DFT results

gas-phase reaction MoCl5 + Si(CH3)(OSiH3)3 → Mo(CH3)Cl4 + SiCl(OSiH3)3, second reactant: a molecular model of a methyl; surface modeled: a low-k organosilicate by ωB97X-D3(BJ) => doublet TS entropy relative to isolated reactants (T = 298 K, p = 1 bar) -218.7 J/(mol K), vibrational zero-point component of Δ‡H on the doublet PES referenced to the separated reactants 5.4 kJ mol⁻¹
gas-phase reaction WF6 + Si(CH3)(OSiH3)3 → W(CH3)F5 + SiF(OSiH3)3, second reactant: a molecular model of a methyl; surface modeled: a low-k organosilicate by ωB97X-D3(BJ) => ΔS‡ (298 K, 1 bar, singlet path, vs. separated reactants) -203.0 J/(mol K), ΔZPE‡ (singlet, relative to separated reactants) 6.6 kJ mol⁻¹
gas-phase oxidative addition MoCp2 + CH4 → MoH(CH3)Cp2 by ωB97X-D3(BJ) => ΔS‡ (298 K, 1 bar, singlet path, vs. separated reactants) -171.2 J/(mol K), ΔZPE‡ (singlet, relative to separated reactants) 6.4 kJ mol⁻¹
gas-phase oxidative addition Ru(CH3)Cp(CO) + NH3 → RuH(CH3)(NH2)Cp(CO) by ωB97X-D3(BJ) => ΔS‡ (298 K, 1 bar, singlet path, vs. separated reactants) -163.6 J/(mol K), ΔZPE‡ (singlet, relative to separated reactants) 3.1 kJ mol⁻¹
gas-phase reaction HfCl4 + Si(OSiH3)3 → HfCl3 + SiCl(OSiH3)3, second reactant: a molecular model of an E′ centre, which is a threefold Si with an unpaired electron; surface modeled: silica by ωB97X-D3(BJ) (remark: another of the model's groups binds in the highest saddle, which may lie too low) => doublet TS entropy relative to isolated reactants (T = 298 K, p = 1 bar) -217.9 J/(mol K), vibrational zero-point component of Δ‡H on the doublet PES referenced to the separated reactants 6.8 kJ mol⁻¹
the gas-phase abstraction NbI5 + CH3 → NbI4 + CH3I by ωB97X-D3(BJ) => doublet TS entropy relative to isolated reactants (T = 298 K, p = 1 bar) -112.0 J/(mol K), vibrational zero-point component of Δ‡H on the doublet PES referenced to the separated reactants 5.7 kJ mol⁻¹
gas-phase silylation WH2Cp2 + Si2H6 → WH(SiH3)Cp2 + SiH4 by ωB97X-D3(BJ) => ΔS‡ (298 K, 1 bar, singlet path, vs. separated reactants) -157.2 J/(mol K), ΔZPE‡ (singlet, relative to separated reactants) -0.2 kJ mol⁻¹
gas-phase abstraction Si(CH3)3(N(CH3)2) + CH3 → Si(CH2)(CH3)2(N(CH3)2) + CH4 by ωB97X-D3(BJ) => doublet TS entropy relative to isolated reactants (T = 298 K, p = 1 bar) -131.2 J/(mol K), vibrational zero-point component of Δ‡H on the doublet PES referenced to the separated reactants -2.4 kJ mol⁻¹
gas-phase oxidative addition MoCp2 + Si2H6 → Mo(SiH3)2Cp2 by ωB97X-D3(BJ) => entropy change from separated reactants to the triplet-path TS at 298 K and 1 bar -176.7 J/(mol K), zero-point component of ΔH‡ for the S = 1 pathway vs. separated reactants 8.7 kJ mol⁻¹
gas-phase reaction Hf(CH3O)(MeCp)2(CH3) + HOSiH2OSiH2OH → Hf(OSiH2OSiH2OH)(MeCp)2(CH3) + CH3OH, second reactant: a molecular model of a pair of neighbouring silanols; surface modeled: silica by ωB97X-D3(BJ) => ΔS‡ (298 K, 1 bar, singlet path, vs. separated reactants) -245.3 J/(mol K), ΔZPE‡ (singlet, relative to separated reactants) 4.6 kJ mol⁻¹
gas-phase reaction MoF6 + Si(OH)(NH2)3 → Mo(OSi(NH2)3)F5 + HF, second reactant: a molecular model of a silanol on nitride; surface modeled: silicon nitride by ωB97X-D3(BJ) => ΔS‡ (298 K, 1 bar, singlet path, vs. separated reactants) -178.7 J/(mol K), ΔZPE‡ (singlet, relative to separated reactants) -2.8 kJ mol⁻¹
the gas-phase oxygen transfer MoCp2 + N2O → MoOCp2 + N2 by ωB97X-D3(BJ) (remark: spin-contaminated) => ΔS‡ (298 K, 1 bar, singlet path, vs. separated reactants) -181.1 J/(mol K), ΔZPE‡ (singlet, relative to separated reactants) 4.3 kJ mol⁻¹
gas-phase oxygen transfer RhCp + N2O → RhOCp + N2 by ωB97X-D3(BJ) => entropy change from separated reactants to the triplet-path TS at 298 K and 1 bar -132.3 J/(mol K), zero-point component of ΔH‡ for the S = 1 pathway vs. separated reactants -5.3 kJ mol⁻¹
the gas-phase oxidative addition Co(CO)2(NO) + NH3 → CoH(NH2)(CO)2(NO) by ωB97X-D3(BJ) (remark: spin-contaminated) => ΔS‡ (298 K, 1 bar, singlet path, vs. separated reactants) -142.2 J/(mol K), ΔZPE‡ (singlet, relative to separated reactants) -4.8 kJ mol⁻¹
gas-phase protolysis MoO2Br2 + HN(CH3)2 → MoO2(N(CH3)2)Br + HBr by ωB97X-D3(BJ) => ΔS‡ (298 K, 1 bar, singlet path, vs. separated reactants) -160.0 J/(mol K), ΔZPE‡ (singlet, relative to separated reactants) -12.6 kJ mol⁻¹
protolytic elimination of CH4 from Al(CH3)3 + N2H4 to form Al(NH2NH)(CH3)2 in the gas phase by ωB97X-D3(BJ) => ΔS‡ (298 K, 1 bar, singlet path, vs. separated reactants) -162.0 J/(mol K), ΔZPE‡ (singlet, relative to separated reactants) -3.2 kJ mol⁻¹
the gas-phase reaction CH3CH2OH + Si(CH3)(OSiH3)3 → CH4 + Si(OSiH3)3(OCH2CH3), second reactant: a molecular model of a methyl; surface modeled: a low-k organosilicate by ωB97X-D3(BJ) => ΔS‡ (298 K, 1 bar, singlet path, vs. separated reactants) -198.4 J/(mol K), ΔZPE‡ (singlet, relative to separated reactants) -3.7 kJ mol⁻¹
protolytic elimination of HF from RuF5 + N2H4 to form Ru(NH2NH)F4 in the gas phase by ωB97X-D3(BJ) => activation entropy at 298 K and 1 bar (from separated reactants, quartet path) -151.9 J/(mol K), zero-point contribution to the activation enthalpy (from separated reactants, quartet path) -6.2 kJ/mol
gas-phase addition reaction of WO2Cl2 with CH4 giving W(CH3O)(OH)Cl2 by ωB97X-D3(BJ) => ΔS‡ (298 K, 1 bar, singlet path, vs. separated reactants) -128.2 J/(mol K), ΔZPE‡ (singlet, relative to separated reactants) 1.4 kJ mol⁻¹
gas-phase silylation reaction B(CH3)3 + Si2H6 → CH3B(CH3)SiH3 + SiH3CH3 by ωB97X-D3(BJ) => ΔS‡ (298 K, 1 bar, singlet path, vs. separated reactants) -192.9 J/(mol K), ΔZPE‡ (singlet, relative to separated reactants) 17.9 kJ mol⁻¹
protolytic elimination of HBr from MoBr4 + HI to form MoBr3I in the gas phase by ωB97X-D3(BJ) => entropy change from separated reactants to the triplet-path TS at 298 K and 1 bar -139.7 J/(mol K), zero-point component of ΔH‡ for the S = 1 pathway vs. separated reactants 3.5 kJ mol⁻¹
gas-phase abstraction Ni(EtCp)2 + H → Ni(cyclo[C(CH2CH2)CHCHCHCH])(EtCp) + H2 by ωB97X-D3(BJ) (remark: spin-contaminated) => doublet TS entropy relative to isolated reactants (T = 298 K, p = 1 bar) -102.7 J/(mol K), vibrational zero-point component of Δ‡H on the doublet PES referenced to the separated reactants -6.9 kJ mol⁻¹
gas-phase protolytic ligand exchange between Al(CH3)3 and HN(CH3)2 forming Al(N(CH3)2)(CH3)2 and CH4 by ωB97X-D3(BJ) => ΔS‡ (298 K, 1 bar, singlet path, vs. separated reactants) -174.0 J/(mol K), ΔZPE‡ (singlet, relative to separated reactants) -4.4 kJ mol⁻¹
gas-phase silylation reaction MoOCl4 + SiH4 → MoO(SiH3)Cl3 + HCl by ωB97X-D3(BJ) (ωB97X-V for some structures) => ΔS‡ (298 K, 1 bar, singlet path, vs. separated reactants) -135.7 J/(mol K), ΔZPE‡ (singlet, relative to separated reactants) -1.0 kJ mol⁻¹
gas-phase reaction MoO2Br2 + SiF(OSiH3)3 → MoO2BrF + SiBr(OSiH3)3, second reactant: a molecular model of a fluoride; surface modeled: silica by ωB97X-D3(BJ) => ΔS‡ (298 K, 1 bar, singlet path, vs. separated reactants) -220.5 J/(mol K), ΔZPE‡ (singlet, relative to separated reactants) 3.7 kJ mol⁻¹
gas-phase oxidative addition Ru(dmbd)(CO)2 + CH3OH → RuH(CH3O)(dmbd)(CO)2, dmbd: 2,3-dimethylbutadiene by ωB97X-D3(BJ) => ΔS‡ (298 K, 1 bar, singlet path, vs. separated reactants) -179.7 J/(mol K), ΔZPE‡ (singlet, relative to separated reactants) -6.7 kJ mol⁻¹
gas-phase addition reaction of MoOCl4 with HCl giving Mo(OH)Cl5 by ωB97X-D3(BJ) => ΔS‡ (298 K, 1 bar, singlet path, vs. separated reactants) -143.4 J/(mol K), ΔZPE‡ (singlet, relative to separated reactants) 0.1 kJ mol⁻¹
gas-phase reaction Hf(CH3O)3Cp + HOSiH2OSiH2OH → Hf(OSiH2OSiH2OH)(CH3O)2Cp + CH3OH, second reactant: a molecular model of a pair of neighbouring silanols; surface modeled: silica by ωB97X-D3(BJ) => ΔS‡ (298 K, 1 bar, singlet path, vs. separated reactants) -239.6 J/(mol K), ΔZPE‡ (singlet, relative to separated reactants) 0.4 kJ mol⁻¹
gas-phase abstraction Ru(cymene)(tmm) + OH → Ru(cyclo[C(C(CH3)2)CHCHC(CH3)CHCH])(tmm) + H2O, cymene: p-cymene, tmm: trimethylenemethane by ωB97X-D3(BJ) => doublet TS entropy relative to isolated reactants (T = 298 K, p = 1 bar) -149.8 J/(mol K), vibrational zero-point component of Δ‡H on the doublet PES referenced to the separated reactants -1.9 kJ mol⁻¹
oxidative addition reaction Ru(CO)4 + CH3OH → RuH(CH3O)(CO)4 in the gas phase by ωB97X-D3(BJ) => ΔS‡ (298 K, 1 bar, singlet path, vs. separated reactants) -166.4 J/(mol K), ΔZPE‡ (singlet, relative to separated reactants) -6.9 kJ mol⁻¹
gas-phase abstraction pathway from MoF5 + H to MoF4 + HF by ωB97X-D3(BJ) => entropy change from separated reactants to the triplet-path TS at 298 K and 1 bar -104.3 J/(mol K), zero-point component of ΔH‡ for the S = 1 pathway vs. separated reactants 8.3 kJ mol⁻¹
oxidative addition reaction CuCl + CH3OH → CuH(CH3O)Cl in the gas phase by ωB97X-D3(BJ) => entropy change from separated reactants to the triplet-path TS at 298 K and 1 bar -122.2 J/(mol K), zero-point component of ΔH‡ for the S = 1 pathway vs. separated reactants -15.3 kJ mol⁻¹